Crystal	Space group	System	Theory	Result
olivine-type cadmium orthogermanate	-	on the r2SCAN structure	r2SCAN0	calculated least direct gap 3.88 eV
YAB (YAl3(BO3)4)	R32	-	r2SCAN+rVV10	cohesive energy 6.88 eV per atom